DFT results

[hybrid DFT (HSE06)] near-interfacial O_i defect in a heterostructure of a-Al₂O₃ on bixbyite In₂O₃(001), 2.7 Å into the amorphous Al2O3 from interface 2, bonded to 1 Al + 1 In + 1 O at charge +2, bonded to 3 Al at charge -2 (remark: one site in one model; a metastable level; not converged with the cell's size; its depth differs with its charge; this method missed its lab check): ε(+2/+1) above EV of bixbyite In₂O₃ = 1.58 eV, transition level below conduction band of bixbyite In2O3 (+2/+1) = 1.02 eV, +2/+1 trap level above the valence band edge of amorphous Al₂O₃ = 1.23 eV, trap level (+2/+1) below EC of a-Al₂O₃ = 4.21 eV